an N vacancy near the interface of SiO2 on polar Al0.25Ga0.75N surfaces (0.7 Å into the Al0.25Ga0.75N from interface 2, the N face, (000-1), of Al0.25Ga0.75N against SiO2, total charge +1, reaction: among the atoms of the N vacancy + H2, a step that breaks Al-H, Ga-H, Ga-H and Si-H and forms Al-H, Ga-H, Ga-H and Si-H) was studied in r²SCAN (remark: one path at one site in one model; a more direct path may be much lower; not checked against measurements), where its barrier for the forward reaction equals 2.78 eV and its Ea,rev equals 2.78 eV.

a regular Si–Si bond near the relaxed Si0.5Ge0.5(001)/SiO2 interface (0.7 Å into the Si0.5Ge0.5 from interface 2, total charge +1, reaction: Si-H-Si → Si-Si + H on a nearby anion) was studied in HISS (remark: one path at one site in one model; not checked against measurements), where its barrier for the forward reaction equals 2.08 eV.

Within HSE06+D3(BJ), an O dangling bond with two Al back bonds close to the interface of amorphous Al2O3 on monolayer WSe2 (1.3 Å into the amorphous Al2O3 from interface 1, total charge 0, reaction: O-H + H′2 → O-H′ + HH′) (remark: one path at one site in one model; not checked against measurements) is found to have a barrier for the forward reaction of 0.82 eV, an Ea,rev of 0.82 eV and a reaction energy, ΔE of 0.00 eV.

Within r2SCAN+rVV10, an O vacancy near the interface of SiO2 on a Si0.75Ge0.25(001) layer strained to the Si lattice (0.9 Å into the Si0.75Ge0.25 from interface 1, total charge 0, reaction: Si-Si + HCl → Si-Cl + H-Si) (remark: one path at one site in one model; an end point may not be fully relaxed; more than one step, with one saddle converged; not checked against measurements) is found to have a barrier for the forward reaction of 0.52 eV and an Ea,rev of 1.66 eV.